Computed values

rhombohedral lead titanium oxide (R$\bar{3}$, #148); an optimally tuned hybrid with spin-orbit coupling; computed band gap E$_{g}$ 3.41 eV